Calculated properties

## CaPd₄Sb₂ in P4₂/mnm, #136
r2SCAN results
density of states at the Fermi level: 0.50 per eV per atom

## HfNb2Zn in P4/mmm
r2SCAN results
density of states at the Fermi level: 0.73 per eV per atom

## Ca₂Zn₂Al in C2/m, #12
r2SCAN results
density of states at the Fermi level: 0.55 per eV per atom

## TiNi₆Al₆ in Immm, #71
r2SCAN results
density of states at the Fermi level: 0.51 per eV per atom

## DyZnAl in P63/mmc
r2SCAN results
density of states at the Fermi level: 0.61 per eV per atom

## Rh₄Si₅ in P2₁/m, #11
r2SCAN results
density of states at the Fermi level: 0.13 per eV per atom

## ScMgNi in I4mm, #107
r2SCAN results
density of states at the Fermi level: 0.56 per eV per atom

## V₆ZnGa in Amm2, #38
r2SCAN results
density of states at the Fermi level: 0.78 per eV per atom

## Sr₃Ag₂Au₃ in Cmcm, #63
r2SCAN results
density of states at the Fermi level: 0.28 per eV per atom

## Y₂ZnSi₂ in C2/m, #12
r2SCAN results
density of states at the Fermi level: 0.54 per eV per atom

## Sc₄MgHf₂ in R3̄m, #166
r2SCAN results
density of states at the Fermi level: 0.72 per eV per atom

## CaRu₂Sn₂B in P4/mmm, #123
r2SCAN results
density of states at the Fermi level: 0.32 per eV per atom

## Sr₂CrPt₄Ge₃ in P4̄m2, #115
r2SCAN results
density of states at the Fermi level: 0.43 per eV per atom

## SrAlF6 in R-3m
r2SCAN results
density of states at the Fermi level: 0.49 per eV per atom

## Heusler Co2NbAl in Fm-3m
r2SCAN results
density of states at the Fermi level: 0.20 per eV per atom

## Au2RhIn in P4/mmm
r2SCAN results
density of states at the Fermi level: 0.22 per eV per atom